| compound | space group | method | Drude plasma frequency [eV] | Fermi velocity v_F (rms) [×10⁵ m/s] | electrical resistivity times electron MFP [×10⁻¹⁶ Ω m²] | lowest plasma frequency ω_p [eV] | ω_p,max [eV] | ρ × λ (best axis) [×10⁻¹⁶ Ω m²] |
|---|---|---|---|---|---|---|---|---|
| Y2CrFe | R3m | r2SCAN | 2.03 | 2.11 | 28.0 | 0.42 | 2.47 | 19.1 |
| La2Rh4P3 | I-4m2 | r2SCAN | 2.11 | 3.38 | 38.2 | 1.18 | 2.45 | 28.8 |